| compound | symmetry | functional | stiffness coefficient c11 [GPa] | stiffness coefficient c12 [GPa] | stiffness coefficient c44 [GPa] |
|---|---|---|---|---|---|
| intermetallic SrCaMg4 | F-43m | DFT-r2SCAN | 46.2 | 20.5 | 25.0 |